According to DFT (r2SCAN), an O atom (neighbours Zn at 2.06 Å (which has 4 O), In at 2.20 Å (5 O), In at 2.24 Å (5 O), In at 2.53 Å (6 O), In at 2.54 Å (6 O); 2.89 Å from the defect) at an O vacancy holding one H (charge 0; as H on metal; the missing O was bonded to 2 In, 1 Ga and 1 Zn; nearest metals In at 1.7 Å, In at 1.8 Å, Ga at 2.5 Å, Zn at 2.6 Å and Zn at 3.2 Å) in a-InGaZnO (In:Ga:Zn = 2:1:3) (remark: not checked against measurements; a learned potential made the glass; this form is never the stable one in HSE06) has an isotropic ¹⁷O hyperfine constant a<sub>iso</sub> of -29.9 MHz, a ¹⁷O hyperfine principal value (smallest in magnitude) of -19.7 MHz, an intermediate-magnitude principal component of the oxygen-17 hyperfine interaction of -19.8 MHz and a largest-magnitude ¹⁷O A-tensor principal component of -50.0 MHz.

At the harmonic transition-state theory on optB88-vdW//rev-vdW-DF2 level, the reaction RhCl(PF3)2* + SiCl3* → Rh(PF3)2* + SiCl4* on Si-terminated MnP-type RhSi(011) (axes b < a < c) (remark: the same calculation in rev-vdW-DF2 missed its lab check on barriers; further bonds break past the saddle) shows a common logarithm of the rate constant of the forward reaction in s⁻¹ per site, at 200 °C and unit coverages of 1.1, a common logarithm of the rate constant of the forward reaction in s⁻¹ per site, at 300 °C and unit coverages of 3.1, a common logarithm of the rate constant of the forward reaction in s⁻¹ per site, at 400 °C and unit coverages of 4.6 and a log10 of the backward rate constant in site⁻¹ s⁻¹ at 300 °C and unit coverages of 9.9.

According to transition-state theory on r2SCAN+rVV10, MoCl5 adsorbed on a full inhibitor layer of acetylacetone (enol) (bound by Hacac + OH* → C5H7O2* + H2O; 2.0 per nm²), less one molecule per cell, on non-crystalline TiO<sub>2</sub> with 4.1 surface OH groups per square nanometer (10 Pa gas pressure, 1.46 nm² cell) (remark: not checked against measurements; one patch of a glass that a learned potential made; with estimated vibrations) has a log10(equilibrium coverage) of the molecularly adsorbed species at 400 °C, as a fraction of sites and with reactions neglected of -4.6.

According to PBE0-D3(BJ)//ωB97X-D3(BJ), the gas-phase dissociation Ta(vinyl)Cl4 → TaCl4 + C2H3 (remark: not checked against measurements) has a BDE at 0 K of 2.69 eV.

At the HSE06 on r2SCAN geometries level, a Ga atom (bonded to 5 O at 1.84 to 2.06 Å) in a-InGaZnO (In:Ga:Zn = 1:2:1) (undefected host, quenched structure no. 2) (remark: such values missed their lab check; a learned potential made the glass; the sign means little, as η is near 1) shows a C_Q(⁷¹Ga) of -13.6 MHz.

At the r2SCAN-D4/SMD//B3LYP-D4 with no outer waters level, the aqueous-phase ligand exchange between [WO<sub>2</sub>(C<sub>2</sub>H<sub>4</sub>O<sub>2</sub>)(OH)<sub>2</sub>(H<sub>2</sub>O)] and C<sub>2</sub>H<sub>4</sub>O<sub>2</sub> yielding [WO<sub>2</sub>(C<sub>2</sub>H<sub>4</sub>O<sub>2</sub>)<sub>2</sub>(OH)<sub>2</sub>] + H<sub>2</sub>O (ligand, in any protonation state: acetate) (remark: not checked against measurements, and ωB97M-V/SMD's mean absolute error on binding constants is 8.1 log units) shows a log10 equilibrium constant (25 °C) of -2.2.

According to r2SCAN + T-matrix and Boltzmann transport, interstitial F in BN [F-43m] (charge -1, no free-carrier scattering, 1e20 defects/cm³) (remark: this method missed its lab check on dopants that give free carriers; the defect's scattering is probably a little low) has a LTC at 300 K with the defect modelled as massless and altering only the interatomic force constants of 340 W/mK.

According to HSE06 on r2SCAN geometries, a Zn atom (bonded to 4 O; 3.12 Å from the defect) at interstitial H (charge +1; as a hydroxyl; nearest metals Zn at 2.3 Å, Zn at 2.4 Å, Zn at 2.4 Å, Zn at 2.6 Å and Zn at 2.6 Å) in a-In-Zn-O (cation ratio In:Zn = 1:3) (remark: such values missed their lab check; a learned potential made the glass) has a ⁶⁷Zn quadrupolar coupling constant C_Q of -20.4 MHz.

At the DFT (PBEsol) level, randomly placed Zr vacancies in ZrSi2 [Cmcm] (5.9 per 100 lattice sites, or 18% of the Zr sites) shows a volumetric mass density of 4.63 g/cm3 and a relative volume difference from the pristine crystal with the same number of sites (uncertain by 0.5 percentage points or more) of -3.7 %.

According to r2SCAN-D4//ωB97X-D3(BJ) (ωB97X-V for some structures), the gas-phase reaction Ru(cymene) + Si(OH)(NH2)3 → RuH(OSi(NH2)3)(cymene) (second reactant: a molecular model of a silanol on nitride; surface modeled: silicon nitride; cymene: p-cymene) (remark: not checked against measurements) has an enthalpy of reaction at 298 K of -198.8 kJ mol⁻¹.

At the HSE06 on r2SCAN geometries level, Si migration by the interstitial mechanism in TiAlN2 [I41/amd] (an ordered alloy) (remark: not checked against measurements; a lower, disordered structure isn't counted; a hybrid on so coarse a k-mesh is unreliable in a metal) shows a migration energy along [100] of 1.46 eV.

According to r2SCAN+rVV10, the band of the bend of NH bonded to two Si (mixed with the wag of NH2 bonded to Si; the lower in wavenumber of 2 such; one mode per cell) at the reacting site after the step N-H* + MoCl5 → N-MoCl4* + HCl on β-Si<sub>3</sub>N<sub>4</sub>(0001) surface terminated with 6.0 NH<sub>2</sub> and 6.0 NH per nm² (supercell cross-section 1.5 nm²) (remark: the product may have lower forms; less sure, as it couples to atoms that were held) has a proportion of the band due to the named motion of 55 %.

At the DFT (r2SCAN) level, an O atom (bonded to 3 In; 3.35 Å from the defect) at an O vacancy (charge +2; the missing O was bonded to 3 In; nearest metals In at 2.2 Å, In at 2.6 Å, In at 2.7 Å, In at 3.4 Å and In at 3.7 Å) in amorphous In2O3 (remark: such values missed their lab check; a learned potential made the glass; includes a lasting rearrangement of the glass) shows a ¹⁷O quadrupolar coupling constant C_Q of 4.74 MHz and a quadrupolar asymmetry parameter η<sub>Q</sub> of 0.46.

At the r2SCAN+rVV10 level, Ir_3 supported on non-terminated Ge(100) with a p(2×2) buckled-dimer structure (lowest-energy isomer located, incl. any surface reaction) (remark: may include a change of the surface itself; an atom lies within the surface; it reacts with the surface, and a lower structure may well be missing) shows a closest Ir···Ir contact within the cluster of 2.81 Å, a minimum distance to surface Ge atoms of 2.32 Å, a cluster net charge from Bader analysis of -2.33 e, a m<sub>s</sub> of the cluster (Hirshfeld, net) of 0.0 Bohr magnetons and an energy to detach the cluster from the support with its shape held frozen (positive if bound) of 16.40 eV.

According to HSE06 on r2SCAN geometries, an O atom (neighbours Ga at 1.84 Å (which has 5 O), Zn at 1.89 Å (4 O), Zn at 1.90 Å (3 O); 2.58 Å from the defect) at an O vacancy holding two H (charge +1; as two H on metals; the missing O was bonded to 2 Ga and 2 Zn; nearest metals Ga at 2.0 Å, Zn at 2.0 Å, Zn at 2.3 Å, Ga at 2.4 Å and Ga at 3.3 Å) in a-Ga-Zn-O (cation ratio Ga:Zn = 5:1) (remark: a learned potential made the glass; this form is never the stable one in HSE06) has a s-orbital spin population in the atom's PAW sphere of 0.003 electrons and a p spin population ρ<sub>p</sub> inside the atom's PAW sphere of 0.074 electrons.

According to PBE0-D3(BJ)//ωB97X-D3(BJ), the gas-phase DEA reaction FSO₃H + e⁻ → OSFO₂ + H⁻ (parent molecule: fluorosulfonic acid) (remark: not checked against measurements) has a 0 K thermochemical threshold energy of 3.86 eV.